Formula, Symmetry, Theory, Bulk modulus [GPa], experimental value
CsTi3O6, Cm, r2SCAN, 64, -
Zr6Pd16Zn7, Fm-3m, r2SCAN, 157, -
Cu34Ga11Al6, R3m, PBEsol, 142, -
Cu3In, P63/mmc, r2SCAN, 124, -
Ru3GaAs2, Pnma, r2SCAN+rVV10, 202, -
TaSe3, P21/m, r2SCAN+D4, 41, -
CsMn3WSi8O24, P2, r2SCAN, 50, -
Ti2Sb2O, I4/mmm, r2SCAN, 44, -
SrLaAlTiO6, P4bm, r2SCAN, 195, -
CdGaAlSiP4, I-4, r2SCAN, 86, -
Hg6SiAs2Te2F6, P3m1, r2SCAN+rVV10, 21, -
Dy2O3, Pbcn, r2SCAN, 164, "Dy2O3 (Mn2O3 type, Ia-3): bulk modulus 149.51 GPa (polycrystal, 298 K, isothermal, resonance)"
BeGeAsP, Cc, r2SCAN, 84, -
4H-aluminum nitride, P63mc, r2SCAN, 211, "AlN (wurtzite, P63mc): bulk modulus 210 GPa (derived from measured elastic constants)"
MnPt4, I4/m, r2SCAN, 227, -
AgCrTe2, R-3m, r2SCAN+rVV10, 65, -